Calculations on Ba4Zr2SnPbO12 (I4/mmm, #139) with HSE06 (remark: doubtful: it includes the strain energy of another functional's geometry) yield an enthalpy of mixing ΔH_mix from the P4/mmm end members Ba2ZrPbO6 and Ba2ZrSnO6 of -1.454 meV atom⁻¹.